DFT results

At the DFT-HSE06 level, Ba$_{4}$Zn$_{4}$P$_{2}$BiSbO$_{2}$ (P1) (remark: doubtful: it includes the strain energy of another functional's geometry) shows a formation energy per atom of -1.20 eV/atom.

According to DFT-HSE06, the (100) surface of Ta-Co-Ni compound TaCo$_{2}$Ni (I$\bar{4}$m2) (slab thickness = 3.6 Å) has an electronic density of states near the Fermi level (within about 0.2 eV) of 0.226 states/eV per atom, a spin polarisation in the vicinity of the Fermi level of 15.58 % and a maximum atom-resolved spin moment of 1.723 μB.